{"formula": "monoclinic Cd3 Hg2 Se2 Te3", "sg": "Cm", "case": "neutral vacant Se site (VSe) (next to 1 Cd and 3 Hg), 30-atom cell", "xc": "GGA-PBEsol", "calculated widest gap near the Fermi level [eV]": 0.652, "calculated gap between filled and empty levels [eV]": 0.652}
{"formula": "Ni6In2Sn3Sb", "sg": "Pmm2", "xc": "vdW-DF2", "density of states within about 0.4 eV of the Fermi level [states/eV per atom]": 0.696}
{"formula": "triclinic K1 Rb3 Se4 Th1", "sg": "P1", "xc": "HSE", "mean distance from Rb to its 4 nearest neighbours [Å]": 3.363}
{"formula": "triclinic I1 Si2 Te2", "sg": "P-1", "case": "2D sheet, 4 layers", "xc": "mTASK", "ionization potential [eV]": 5.0}
{"formula": "tetragonal Al1 Ba1 F1 O4 Sr2", "sg": "I4/mcm", "case": "Zn-on-Al substitution (ZnAl), 1 in 4", "xc": "GGA-PBEsol", "net spin moment of the cell [μB]": 1, "largest spin moment on one atom [μB]": 0.175}
{"formula": "hexagonal In2 Ni3(10-10) surface", "sg": "P63/mmc", "case": "9.0 Å film", "xc": "r²SCAN", "surface energy [J/m²]": 1.4}
{"formula": "CrRh5", "sg": "P-62m", "xc": "GGA-PBEsol", "bulk modulus [GPa]": 297}
{"formula": "rhombohedral Au1 Bi2 Pd3 Sb6", "sg": "R-3", "xc": "r²SCAN", "volume [Å³ per atom]": 24}
{"formula": "monoclinic Mg1 Pb4 S4 Se1(010) surface", "sg": "C2/m", "case": "8.2 Å film", "xc": "r²SCAN", "calculated band gap [eV]": 1.8}
{"formula": "tetragonal Ge2 Ru3 V1(101) surface", "sg": "P4/mmm", "case": "11.3 Å film", "xc": "HSE", "density of states within about 0.2 eV of the Fermi level [states/eV per atom]": 0.267, "spin polarisation near the Fermi level [%]": -13.25, "largest spin moment on one atom [μB]": 0.874}
{"formula": "rhombohedral Ca1 Ni1 Sr1 Zn1(11-20) surface", "sg": "R3m", "case": "6.3 Å film", "xc": "GGA-PBEsol", "surface energy [J/m²]": 0.8}
{"formula": "monoclinic Au1 Rb1 S2 Se1", "sg": "C2/c", "xc": "HSE", "volume [Å³ per atom]": 32}
{"formula": "ZrTiF6", "sg": "R-3m", "case": "Hf substituting for Zr, 1 in 4", "xc": "GGA-PBEsol", "lattice constant a [Å]": 5.744, "lattice constant c [Å]": 14.07, "mean distance from the doped site to its 6 nearest neighbours [Å]": 2.012, "change in volume per atom [%]": 0.085}
{"formula": "monoclinic V9 W1(010) surface", "sg": "P21/m", "case": "8.4 Å film", "xc": "GGA-PBEsol", "surface energy [J/m²]": 2.8}
{"formula": "tetragonal N1 V8(100) surface", "sg": "P42/mnm", "case": "17.2 Å film", "xc": "r²SCAN", "work function [eV]": 4.8}
{"formula": "Ti2RhS4", "sg": "C2/m", "case": "(001) surface, 10.4 Å film", "xc": "r²SCAN", "surface energy [J/m²]": 1.6}